{"compound": "the gas-phase ion-pair formation e⁻ + SiH2(OMe)2 → SiH2(OMe)⁺ + OCH3⁻ + e⁻", "method": "CCSD(T)//ωB97X-D3(BJ)", "remark": "not checked against measurements", "thermochemical threshold energy at 0 K [eV]": 10.54}
{"compound": "dissociative electron capture by Rh(NH2)2 in the gas phase giving Rh(NH2) + NH2⁻", "method": "ωB97M-V//ωB97X-D3(BJ)", "remark": "not checked against measurements", "thermochemical threshold energy at 0 K [eV]": 2.09}
{"compound": "electron-induced loss of a singly charged oxygen cation from gas-phase TeO(OH) leaving neutral Te(OH) and 2 free electrons", "method": "B2GP-PLYP-D3(BJ)//ωB97X-D3(BJ)", "remark": "not checked against measurements", "thermochemical threshold energy at 0 K [eV]": 17.44}
{"compound": "gas-phase dissociative electron attachment e⁻ + SiF(NMe2)2 → Si(NMe2)2 + F⁻", "method": "B2GP-PLYP-D3(BJ)//ωB97X-D3(BJ)", "remark": "not checked against measurements", "thermochemical threshold energy at 0 K [eV]": 1.31}
{"compound": "the gas-phase ion-pair formation e⁻ + TiMeF → TiMe⁺ + F⁻ + e⁻", "method": "PBE0-D3(BJ)//ωB97X-D3(BJ)", "remark": "not checked against measurements", "thermochemical threshold energy at 0 K [eV]": 9.45}
{"compound": "gas-phase ion-pair formation e⁻ + InH2(SMe) → InH2⁺ + SMe⁻ + e⁻", "method": "CCSD(T)//ωB97X-D3(BJ)", "remark": "not checked against measurements", "thermochemical threshold energy at 0 K [eV]": 8.00}
{"compound": "gas-phase dissociative ionization e⁻ + Si(CH2tBu)F3 → Si(CH2tBu)F2 + F⁺ + 2 e⁻", "method": "r2SCAN-D4//ωB97X-D3(BJ)", "remark": "not checked against measurements", "thermochemical threshold energy at 0 K [eV]": 24.39}
{"compound": "dissociative electron ionisation of an isolated CuF(OH) molecule into Cu(OH)⁺, atomic fluorine and 2 outgoing electrons", "method": "ωB97M-V//ωB97X-D3(BJ)", "remark": "not checked against measurements", "thermochemical threshold energy at 0 K [eV]": 13.07}
{"compound": "gas-phase dissociative electron attachment e⁻ + SnH2(OMe)2 → SnH2(OMe)⁻ + OCH3", "method": "r2SCAN-D4//ωB97X-D3(BJ)", "remark": "not checked against measurements", "thermochemical threshold energy at 0 K [eV]": 0.96}
{"compound": "the gas-phase dissociative ionization e⁻ + InMe2(CH2SiMe3) → InMe(CH2SiMe3) + CH3⁺ + 2 e⁻", "method": "r2SCAN-D4//ωB97X-D3(BJ)", "remark": "not checked against measurements", "thermochemical threshold energy at 0 K [eV]": 12.56}
{"compound": "gas-phase dissociative electron attachment e⁻ + nPrCHO → CH2CH2CHO⁻ + CH3", "system": "parent molecule: butanal", "method": "ωB97M-V//ωB97X-D3(BJ)", "remark": "not checked against measurements", "thermochemical threshold energy at 0 K [eV]": 3.17}
{"compound": "electron-induced loss of a singly charged fluorine cation from gas-phase Si(CF3)F2 leaving neutral Si(CF3)F and 2 free electrons", "method": "r2SCAN-D4//ωB97X-D3(BJ)", "remark": "not checked against measurements", "thermochemical threshold energy at 0 K [eV]": 22.84}